Compound  Symmetry  Theory  Energy of formation [eV/atom]
tetragonal Ra2HfWO6  P4/mbm, No. 127  r2SCAN+U  -3.08